Calculated properties

aqueous-phase scission of the aluminum–arsenic bond in AlCl₂(H₂O)-AsH₂ (a molecular model for AlAs) by HCl, 3 further explicit waters, etchant at 1 mol/L, its parts already together, an alternative to the lowest path found, direct path with no adduct | ωB97M-V/C-PCM//B3LYP-D4 (remark: this method missed its lab check; the metal has fewer neighbors than in many solids, so may react far more easily than its film; the metal may hold too few waters; ωB97M-V's barriers on metals are below measured ones) | overall free-energy barrier ΔG‡ (25 °C, largest climb from the reactants or any earlier minimum): 60.2 kJ mol⁻¹
4H-SiC, B_Si–Be_Si, 4H polytype, charge -1, on the Si site with 4 C at 1.89 to 1.90 Å | r2SCAN (remark: such values missed their lab check) | Si 2p E_B(defective) − E_B(pristine) in the initial-state picture for an atom 3.9 Å from the defect centre: -0.51 eV | Si 2p E_B(defective) − E_B(pristine) in the initial-state picture for an atom 4.4 Å from the defect centre: -0.44 eV
clean (001) surface of monoclinic HfO₂, ordered monolayer of the phosphonic acid C6H6F9O3P (R-PO(OH)2 → RPO3H* + H*, R = 1H,1H,2H,2H-perfluorohexyl, H* on a surface anion) | optB88-vdW on rev-vdW-DF2 geometries (remark: not checked against measurements; the surface may rebuild to a lower form; a small difference, which magnifies errors; at one density or more, protons moved, so the layer isn't quite the equation's product; at one density or more, includes a rearrangement of the surface) | differential reaction energy per molecule from 1.90 to 2.53 molecules/nm² (negative = favorable): -3.1 eV | differential reaction energy per molecule from 2.53 to 3.79 molecules/nm² (negative = favorable): -3.8 eV
hydroxylated bixbyite In2O3(111), with 3.4 bridging OH per nm², reaction OH* + NH3 → NH2* + H2O (surface group's replacement), 1.78 nm² cell | rev-vdW-DF2//r²SCAN+rVV10 (remark: not checked against measurements; the barrier may be largely the molecule's release from another site) | activation energy from the adsorbed state: 0.99 eV | apparent activation energy (TS relative to the separated reactants): 0.00 eV | activation energy of the reverse reaction starting from the adsorbed products: 0.49 eV | overall barrier height, largest energy difference between any state and a later, higher one, counting desorption: 1.25 eV
gaseous TaCl5(NH3), name: amminepentachlorotantalum | G0W0@ωB97X-D3(BJ)//ωB97X-D3(BJ) (remark: not checked against measurements) | electron binding energy of occupied level 13, numbered downward from the highest with degenerate levels taken together: 25.3 eV | electron binding energy of occupied level 14, numbered downward from the highest with degenerate levels taken together: 29.9 eV
Ta [No. 229], kink in the [001]-oriented step on the (110) surface, unreconstructed, from the vicinal (14 7 -1) surface with kinks 11.5 Å apart and terraces 7.0 Å wide | LDA on rescaled PBEsol geometries (remark: the same calculation in r2SCAN+rVV10 missed its lab check) | kink energy: 271 meV | estimated mean kink–kink distance for noninteracting thermal kinks at T = 25 °C: 6400 nm | estimated mean kink–kink distance for noninteracting thermal kinks at T = 200 °C: 130 nm | estimated mean kink–kink distance for noninteracting thermal kinks at T = 400 °C: 18 nm
Ta(NMe2)5 adsorbed on bare wurtzite ZnO(10-10), coverage 0.54 per nm², intact | r²SCAN+rVV10 | d_min(Ta_ads-O_surf): 2.12 Å | d_min(N_ads-Zn_surf): 2.04 Å | largest-magnitude change in Ta-N bond length on adsorption (signed): 0.256 Å | largest-magnitude change in C-N bond length on adsorption (signed): 0.037 Å
the reaction HCOOH* → HCO* + OH* on Rh(211) precovered with 1.7 (MeCp) per nm², 1.78 nm² cell | harmonic transition-state theory on r²SCAN+rVV10//rev-vdW-DF2 (remark: the same calculation in rev-vdW-DF2 missed its lab check on clean surfaces' barriers; the layer has a lower arrangement that the search missed; the slab's lower magnetic state isn't used) | log10(k_f/s⁻¹) at 200 °C: 7.6 | log10(k_f/s⁻¹) at 300 °C: 8.6 | log10(k_f/s⁻¹) at 400 °C: 9.3
α-cristobalite SiO₂(101) slab bearing 4.9 single silanols (≡Si-OH) per square nanometer of surface, band of the antisymmetric C-H stretch of CH3 bonded to Si (6 modes per cell) at the reacting site before the step O-SiMe3* + ZrCl4 → O-ZrCl3* + SiMe3Cl (earlier: SiMe3(NMe2) binds at O-H and loses NMe2 as HNMe2), 1.6 nm² cell | r²SCAN+rVV10 (remark: not checked against measurements) | per-cell infrared absorption intensity for light polarized normal to the surface: 17 km/mol
near-interface indium dangling bond (backed by two arsenic atoms and one oxygen atom) in a stack of HfO₂ on indium-terminated InAs(001), 0.3 Å into the InAs from interface 1, the upper cation-terminated (001) face of InAs against HfO2, total charge 0, reaction: among the atoms of In• + HF, a step that breaks As-In and F-H and forms As-H | RPBE (remark: one path at one site in one model; not checked against measurements) | ΔE_rxn: -0.29 eV
single O₂ molecule on freestanding single-layer 1H-MoS₂ with a one-ring pore removing three Mo and three S columns, dissociated and chemisorbed | r²SCAN+rVV10 (remark: one such state, which may not be the lowest) | net magnetic moment: 2 μB
bimolecular gas-phase abstraction step CF₃ + Ga(C₂H₅)₃ → CHF₃ + Ga(C₂H₄)(C₂H₅)₂ | r²SCAN-D4//ωB97X-D3(BJ) | 298 K reaction enthalpy: -66.5 kJ mol⁻¹
IrO₂ [No. 136], decohesion between adjacent (101) planes, rutile-type structure | r2SCAN (remark: this method missed its lab check; leaves out plastic flow and lattice trapping) | minimum Griffith mode-I fracture toughness over crack-front directions: 1.20 MPa m^0.5 | mode I critical stress intensity factor from the Griffith criterion, maximized over crack-front directions: 1.24 MPa m^0.5
gas-phase protolysis Pt(CH3)3Cp + HCl → Pt(CH3)3Cl + CpH | r²SCAN-D4 on a saddle from the learned potential OrbMol-v2 (remark: not checked against measurements; DFT didn't confirm this saddle) | singlet TS electronic energy with respect to the isolated reactants: 20.1 kJ mol⁻¹
the reactant complex of the gas-phase abstraction Ga(C2H5)3 + F → Ga(CH3CH)(C2H5)2 + HF, doublet | r²SCAN-D4//ωB97X-D3(BJ) (remark: not checked against measurements) | enthalpy at 298 K with respect to the infinitely separated reactants: -335.0 kJ mol⁻¹
Al₃Ir [No. 194], freestanding [101̄0]-oriented nanowire, 0.79 nm in diameter,, 24 atoms per repeat, as Al18Ir6 | r2SCAN | average relaxation-induced bond strain with respect to the ideal as-cut geometry: -0.8 % | maximum internuclear distance across the wire: 7.3 Å
Mo(CH₃)Cl₄ + H → MoCl₄ + CH₄ reaction with all species adsorbed on Mo(111) | harmonic transition-state theory on rev-vdW-DF2 (remark: this method missed its lab check on barriers; the path may rise further; a lower minimum lies just before the saddle; only an estimate, as no saddle converged; further bonds break past the saddle) | log10 of the forward rate coefficient in s⁻¹ per surface site at 200 °C, for unit coverages of the reactants: 10.5 | log10 of the forward rate coefficient in s⁻¹ per surface site at 300 °C, for unit coverages of the reactants: 11.6 | log10 of the forward rate coefficient in s⁻¹ per surface site at 400 °C, for unit coverages of the reactants: 11.9
Si₂CN₄ [No. 41], Coᵢ, in the growth that favours it most, with chemical potentials relative to the elements of 0 eV for Co | r²SCAN with HSE06 band edges (remark: a lower state may be missing; not checked against measurements) | energy of formation for net charge +1 with the electron chemical potential at the VBM: -0.44 eV | energy of formation for net charge 0 with the electron chemical potential at the VBM: 2.64 eV | energy of formation for net charge -1 with the electron chemical potential at the VBM: 6.55 eV | energy of formation for net charge -2 with the electron chemical potential at the VBM: 10.59 eV | formation energy with the Fermi level at midgap: 2.44 eV
bulk crystalline InF₃ [R-3c], etch reaction InF3(s) + THF(g) → InF3(THF)(g) | HSE06-D3(BJ)//r²SCAN+rVV10 (remark: only r2SCAN+rVV10 has a lab check's verdict) | overall reaction energy per removed atom: 2.04 eV
the aqueous cleavage of the Ge-O bond of GeF3-OSi(OH)3 (a cluster model of a silicate of Ge) by H3PO4, 3 further explicit waters, etchant at 1 mol/L, associative path | ωB97M-V/C-PCM//B3LYP-D4 (remark: this method missed its lab check) | free energy of the pre-reaction complex with respect to the isolated reactants at 25 °C: 14.6 kJ mol⁻¹ | Gibbs energy change from the separated reactants to the first intermediate (adduct) at 25 °C: 14.1 kJ mol⁻¹ | ΔG(separated reactants → TS2) at 25 °C (H transfer): 20.6 kJ mol⁻¹ | free energy of intermediate 2 (an adduct) with respect to the isolated reactants at 25 °C: -40.9 kJ mol⁻¹ | G_rel of the 3rd TS (Ge-O bond-forming step, T = 25 °C, zero at separated reactants): -20.4 kJ mol⁻¹ | ΔG(separated reactants → adduct IM3) at 25 °C: -60.2 kJ mol⁻¹
amorphous In-Ga-Zn oxide (In:Ga:Zn = 1:4:1), Ga atom (bonded to 5 O at 1.89 to 1.99 Å), defect-free, quenched sample 3 | HSE06 on r²SCAN geometries (remark: such values missed their lab check; a learned potential made the glass) | ⁷¹Ga quadrupole coupling C_Q (eQV_zz/h): 25.0 MHz
adsorbate-free Ir(111) surface, ordered monolayer of the phosphonic acid C12H24F3O3P (R-PO(OH)2 → RPO3H* + ½ H2, R = 12,12,12-trifluorododecyl), 3.14 molecules per nm², 1 per cell | rev-vdW-DF2 (remark: this kind of calculation missed its lab check; such changes were mostly too negative) | WF shift vs. uncoated substrate: -1.27 eV
pristine In₀.₅Ga₀.₅As(110), etch step *InF + HF(g) → *InF-F + H (on 1 As) (HF splitting its H-F bond; once the site has reacted with 1 HF), 1.46 nm² cell | rev-vdW-DF2//r²SCAN+rVV10 (remark: not checked against measurements; a higher saddle may lie on the way; the alloy is an ordered stand-in; the saddle covers only a later part of the step) | activation energy from the adsorbed state: 0.96 eV | E(TS) − E(separated reactants): -0.16 eV
diamond-cubic Ge [Fd-3m], Tc on Ge's site, in its lowest form at each charge | HSE06 | algebraically smallest eigenvalue of P_ij, the elastic dipole tensor, in the 0 charge state (positive if the crystal expands): -0.5 eV | intermediate eigenvalue of the elastic dipole tensor in charge state 0 (positive for lattice expansion): -0.5 eV | P_1 in the 0 charge state (elastic dipole principal values ordered P_1 ≥ P_2 ≥ P_3, positive for dilatation of the crystal): 0.3 eV